Simulation summary

1. α-cristobalite SiO₂(101) with a single-silanol surface concentration of 4.9 × 10¹⁴ cm⁻², reaction O-H* + B(OMe)3 → O-B(OMe)2* + MeOH (first ligand exchange), A_cell = 1.63 nm²: rev-vdW-DF2//r2SCAN+rVV10 (remark: r2SCAN+rVV10 missed its lab check on barriers) activation energy from the adsorbed state 0.98 eV, energy of the transition state with respect to the infinitely separated reactants 0.14 eV, Ea,rev (from adsorbed products) 0.86 eV, largest energy rise from any state to any later state along the reaction coordinate, including product desorption 0.98 eV